Calculated properties

DFT-r2SCAN predicts that trigonal Ir₇Ni₂ [P3̄1m] has a DOS near E_F (about ±0.2 eV) of 1.168 states/eV per atom.
DFT-HSE06 gives ScIn2Ga2N5 [R3m] a lattice parameter a of 3.372 Å, a lattice parameter c of 41.54 Å, a crystal density of 5.895 g/cm^3 and a mean nearest-neighbor separation of 2.030 Å.